Calculated properties

According to RPBE, Ta (tantalum metal) (Im-3m) (constant hydrostatic P = 4 GPa, tension ∥ [111], other σij relaxed, σ and ε referenced to the state under P alone) has a true stress at 1% tensile strain of 2.03 GPa, a true stress at 2.5% tensile strain of 4.98 GPa, a true stress at 5% tensile strain of 9.29 GPa, a true stress at 7.5% tensile strain of 12.0 GPa, a true stress at 8.8% tensile strain of 12.4 GPa and a true stress at 9.4% tensile strain of 12.4 GPa.
According to RPBE, Cu (copper) (Fm-3m) (constant hydrostatic P = 8 GPa, tension ∥ [100], other σij relaxed, σ and ε referenced to the state under P alone) has a true stress at 1% tensile strain of 0.85 GPa, a true stress at 2.5% tensile strain of 2.25 GPa, a true stress at 5% tensile strain of 4.88 GPa and a true stress at 7.5% tensile strain of 7.67 GPa.
According to GGA-PBEsol, InP (indium(III) phosphide) (F-43m) (stretched along [100], otherwise unconstrained) has a true stress at 1% tensile strain of 0.58 GPa, a true stress at 2.5% tensile strain of 1.49 GPa, a true stress at 5% tensile strain of 3.14 GPa, a true stress at 7.5% tensile strain of 4.90 GPa, a true stress at 10% tensile strain of 6.73 GPa and a true stress at 12.5% tensile strain of 8.60 GPa.
At the GGA-PBEsol level, CoSi2 (cobalt disilicide) (Fm-3m) (cubic fluorite phase, [210] tensile loading, zero lateral and shear stresses) (remark: past the first instability in r2SCAN) shows a true stress at 27.5% tensile strain of 31.4 GPa, a true stress at 30% tensile strain of 32.3 GPa, a true stress at 32.5% tensile strain of 32.6 GPa, a true stress at 35% tensile strain of 32.5 GPa and a true stress at 37.5% tensile strain of 31.8 GPa.
According to r2SCAN meta-GGA, InAs (F-43m) (in tension along [110], other stresses relaxed) has a true stress at 1% tensile strain of 0.76 GPa, a true stress at 2.5% tensile strain of 1.83 GPa, a true stress at 5% tensile strain of 3.47 GPa, a true stress at 7.5% tensile strain of 4.90 GPa, a true stress at 10% tensile strain of 6.13 GPa and a true stress at 12.5% tensile strain of 7.15 GPa.
At the GGA-PBEsol level, W (tungsten) (Im-3m) (constant hydrostatic P = 8 GPa, tension ∥ [100], other σij relaxed, σ and ε referenced to the state under P alone) shows a true stress at 15% tensile strain of 31.4 GPa and a true stress at 17.5% tensile strain of 29.8 GPa.
According to r2SCAN meta-GGA, SrTiO3 (STO) (Pm-3m) (cubic perovskite structure, in tension along [110], other stresses relaxed) (remark: in r2SCAN the structure is unstable, or nearly so, even before it's strained; run without spin, though a magnetic state lies lower at the highest stress) has a true stress at 45% tensile strain of 56.6 GPa, a true stress at 47.5% tensile strain of 56.1 GPa and a true stress at 50% tensile strain of 55.1 GPa.
According to RPBE, HfO2 (hafnia) (P21/c) (monoclinic baddeleyite phase, a < b < c, β = 100°, [001] tension, all other stress components relaxed) has a true stress at 1% tensile strain of 2.33 GPa, a true stress at 2.5% tensile strain of 5.82 GPa, a true stress at 3.8% tensile strain of 8.34 GPa, a true stress at 4.4% tensile strain of 9.44 GPa, a true stress at 5% tensile strain of 10.4 GPa and a true stress at 5.6% tensile strain of 10.9 GPa.
At the RPBE level, an ordered alloy with Si on 1 of 8 Ge sites in Ge (germanium) (Fd-3m) (P-43m Ge7Si cell, zero net charge, [111] tensile loading, transverse and shear stresses relaxed) shows a true stress at 15% tensile strain of 11.5 GPa, a true stress at 17.5% tensile strain of 11.7 GPa, a true stress at 18.8% tensile strain of 11.6 GPa and a true stress at 20% tensile strain of 11.1 GPa.
At the GGA-PBEsol level, Mo (molybdenum) (Im-3m) (stretched along [221], otherwise unconstrained) shows a true stress at 15% tensile strain of 27.3 GPa, a true stress at 17.5% tensile strain of 30.0 GPa and a true stress at 20% tensile strain of 32.3 GPa.
At the RPBE level, Al2O3 (aluminum oxide) (R-3c) (α-Al2O3 structure type, tensile axis ∥ [2-1-10], other σij = 0) shows a true stress at 1% tensile strain of 3.61 GPa, a true stress at 2.5% tensile strain of 8.88 GPa, a true stress at 5% tensile strain of 16.9 GPa, a true stress at 7.5% tensile strain of 23.5 GPa, a true stress at 10% tensile strain of 28.5 GPa and a true stress at 12.5% tensile strain of 31.5 GPa.
At the GGA-PBEsol level, SiC (silicon carbide) (P63mc) (4H structure, tensile strain applied along [10-11], other strain components free to relax) shows a true stress at 15% tensile strain of 47.5 GPa, a true stress at 17.5% tensile strain of 51.0 GPa, a true stress at 20% tensile strain of 52.5 GPa and a true stress at 21.2% tensile strain of 52.0 GPa.
According to GGA-PBEsol, C (Fd-3m) (in tension along [111], other stresses relaxed) has a true stress at 13.2% tensile strain of 88.5 GPa, a true stress at 13.8% tensile strain of 88.6 GPa, a true stress at 14.4% tensile strain of 87.8 GPa and a true stress at 15% tensile strain of 84.0 GPa.
At the RPBE level, CaF2 (calcium fluoride) (Fm-3m) (cubic fluorite phase, [110] tensile loading, zero lateral and shear stresses) shows a true stress at 1% tensile strain of 0.69 GPa, a true stress at 2.5% tensile strain of 1.65 GPa, a true stress at 5% tensile strain of 3.07 GPa, a true stress at 7.5% tensile strain of 4.25 GPa and a true stress at 10% tensile strain of 5.24 GPa.
According to RPBE, an ordered alloy with Sn on 1 of 16 Si sites in Si (Fd-3m) (neutral Si15Sn cell of symmetry F-43m, in tension along [111], other stresses relaxed) has a true stress at 1% tensile strain of 1.58 GPa, a true stress at 2.5% tensile strain of 3.88 GPa, a true stress at 5% tensile strain of 7.43 GPa, a true stress at 7.5% tensile strain of 10.5 GPa, a true stress at 10% tensile strain of 13.1 GPa and a true stress at 12.5% tensile strain of 15.0 GPa.
According to GGA-PBEsol, GaAs (F-43m) (under a constant hydrostatic tension of 2 GPa, in tension along [100], other stresses relaxed, stress and strain counted from the hydrostatic state) has a true stress at 30% tensile strain of 16.6 GPa, a true stress at 32.5% tensile strain of 16.4 GPa and a true stress at 35% tensile strain of 15.7 GPa.